* SiO$_2$ on the basal planes of 4H-SiC, Si atom (bonded to 1 H at 1.44 Å and 3 O at 1.61 to 1.64 Å; bonded to the added H; 2.6 Å into the amorphous SiO2 from the interface at the Si face (0001) of 4H-SiC) at an O vacancy with added 2 H (charge 0; 1.0 Å into the amorphous SiO2 from the interface at the Si face (0001) of 4H-SiC) in a stack: PBEsol ΔSCF on HSE06 geometries (remark: atoms' shifts narrowly missed their lab check; one small model of the interface; the frozen core made Si's shifts 12% too large in test molecules) defect-induced shift in the Si 2p binding energy of the same atom -0.81 eV, Si 2p binding-energy shift excluding final-state screening, vs. the same atom with no defect -0.65 eV, core-hole screening contribution to the Si 2p shift with respect to the same atom in the absence of the defect -0.16 eV